DFT results

Within r2SCAN, Ag2HgSnS3Te (Cm) is found to have an energy of formation of -0.28 eV per atom.
AsPSe3 (C2/m) was studied in PBEsol+D3(BJ) (remark: doubtful: it includes the strain energy of another functional's geometry), where its energy of formation equals 0.00 eV per atom.
ordered Li4Zn0.5Cd0.5N2 (P2/m) was studied in LDA (remark: doubtful: it includes the strain energy of another functional's geometry), where its energy of formation equals -0.53 eV per atom.
Within HSE06, Cs2TlMnCl6 (Fm-3m) (remark: doubtful: it includes the strain energy of another functional's geometry) is found to have an energy of formation of -1.58 eV per atom.